Crystal, Symmetry, System, Method, Minimum optical phonon frequency ω_min at the Γ point (imaginary modes negative) [cm⁻¹]
InTe, -, 2D sheet, DFT-LDA, 32.51
Ga2SeS, -, sheet, PBE+D3, 64.20
GaTe, -, 2D sheet, DFT (r2SCAN), 46.77
ordered In0.5Ga0.5As, P3m1, +0.8% (0001) biaxial strain, MACE-MPA-0 (machine-learned potential), 39.28